DFT results

A surface Ru atom (bonded to 2 H and 9 Ru, and to 2 C of the adsorbate; 0.2 Å above the adsorbate-free surface's top heavy atom) beside intact adsorbed C2H2 on Ru(0001) fully covered with fcc-site H (coverage 0.99 per nm²) was studied in r²SCAN on r²SCAN+rVV10 geometries (remark: at best metastable, as a reacted form is lower; a bond of the surface opens), where its atoms-in-molecules (AIM) charge on Ru in the ground state equals 0.24 e and its q_Bader(Ru) with the core hole (hole charge included) equals -0.08 e.